a (1 1 1)-oriented Fe₂Rh₆B surface [Fm-3m, no. 225] (8.9 Å thin film) was studied in r2SCAN meta-GGA, where its γ_surf equals 2.2 J/m^2.
a (10-10)-oriented HfCoAl surface [P-62m, no. 189] (17.7 Å thin film) was studied in SCAN+rVV10 (remark: doubtful: it includes the strain energy of another functional's geometry), where its γ_surf equals 2.6 J/m^2.
The (100) surface of BaMgAg [I4/mmm] (9.4 Å film) was studied in PBEsol+D3(BJ) (remark: doubtful: it includes the strain energy of another functional's geometry), where its γ_surf equals 0.8 J/m^2.
Within GGA-PBEsol, a (0 0 1)-oriented SrRh₂As₂ surface [P2₁/c, no. 14] (4.2 Å thin film) is found to have a γ_surf of 1.1 J/m^2.
a (0 1 0)-oriented V₄W₅ surface [C2/m, no. 12] (6.5 Å thin film) was studied in GGA-PBEsol, where its γ_surf equals 3.4 J/m^2.
Within GGA-PBEsol, the (001) surface of RbHgSbSe3 [P21/c] (12.6 Å film) is found to have a γ_surf of 0.3 J/m^2.
a (10-10)-oriented TaTi₂C₃ surface [P-3m1, no. 164] (10.7 Å thin film) was studied in r2SCAN meta-GGA, where its γ_surf equals 3.9 J/m^2.
Within GGA-PBEsol, a (0 1 0)-oriented PdSeI₂ surface [P-1, no. 2] (12.8 Å thin film) is found to have a γ_surf of 0.4 J/m^2.
a (1 0 0)-oriented YGeS surface [P4/nmm, no. 129] (11.2 Å thin film) was studied in GGA-PBEsol, where its γ_surf equals 1.2 J/m^2.
a (0 0 1)-oriented V₂Rh₃ surface [Immm, no. 71] (13.7 Å thin film) was studied in HSE06 hybrid DFT (remark: doubtful: it includes the strain energy of another functional's geometry), where its γ_surf equals 2.2 J/m^2.
Within PET-OMat-S (machine-learned potential), a (1 0 0)-oriented Ni₃Ge surface [I4/mmm, no. 139] (9.0 Å thin film) is found to have a γ_surf of 1.8 J/m^2.
a (11-20)-oriented InAlBP₃ surface [P3m1, no. 156] (3.7 Å thin film) was studied in r2SCAN+D4 (remark: doubtful: it includes the strain energy of another functional's geometry), where its γ_surf equals 0.5 J/m^2.
a (0 1 0)-oriented cotunnite-type MnF₂ surface [Pnma, no. 62] (10.5 Å thin film) was studied in HSEsol (remark: not the ground state; doubtful: it includes the strain energy of another functional's geometry), where its γ_surf equals 0.3 J/m^2.
a (1 0 0)-oriented Cs₂PbCl₂At₂ surface [I4/mmm, no. 139] (5.7 Å thin film) was studied in GGA-PBEsol, where its γ_surf equals 0.1 J/m^2.
Within MS0, a (11-20)-oriented TiNbCAs surface [P-3m1, no. 164] (8.1 Å thin film) (remark: doubtful: it includes the strain energy of another functional's geometry) is found to have a γ_surf of 2.3 J/m^2.
The (11-20) surface of Ba2PdSe [R-3m] (6.8 Å film) was studied in mBEEF (remark: doubtful: it includes the strain energy of another functional's geometry), where its γ_surf equals 0.6 J/m^2.
Within vdW-DF2, a (0 0 1)-oriented RuGeSi surface [P4/nmm, no. 129] (16.1 Å thin film) (remark: doubtful: it includes the strain energy of another functional's geometry) is found to have a γ_surf of 0.5 J/m^2.
a (1 1 0)-oriented La₅Cu₄Zn surface [P4/mmm, no. 123] (10.2 Å thin film) was studied in HSEsol (remark: doubtful: it includes the strain energy of another functional's geometry), where its γ_surf equals 0.9 J/m^2.
a (10-11)-oriented PdAu₂ surface [R-3m, no. 166] (6.1 Å thin film) was studied in r2SCAN meta-GGA, where its γ_surf equals 1.4 J/m^2.
Within HISS, a (1 0 0)-oriented Zr₆MoRh surface [I4/mmm, no. 139] (11.6 Å thin film) (remark: doubtful: it includes the strain energy of another functional's geometry) is found to have a γ_surf of 1.7 J/m^2.
Within r2SCAN meta-GGA, a (1 0 0)-oriented Cu₂GeSeTe₂ surface [Imm2, no. 44] (4.2 Å thin film) is found to have a γ_surf of 0.3 J/m^2.
Within PET-MAD-S 1.6 (machine-learned potential), a (0001)-oriented ScZr₃In₃ surface [P6₃/m, no. 176] (4.9 Å thin film) is found to have a γ_surf of 1.2 J/m^2.
Within PET-MAD-S 1.6 (machine-learned potential), a (0 1 0)-oriented La₆PS₅ surface [C2/m, no. 12] (6.2 Å thin film) is found to have a γ_surf of 1.1 J/m^2.
Within r2SCAN meta-GGA, a (1 1 0)-oriented ordered Ta₂W₀.₅Mo₀.₅ surface [P4/mmm, no. 123] (4.5 Å thin film) is found to have a γ_surf of 2.8 J/m^2.